First-principles data

Q: What does WC give for Ta (Fm-3m) (remark: doubtful: it includes the strain energy of another functional's geometry)?
A: The energy relative to the Cccm structure is 150.7 meV/atom.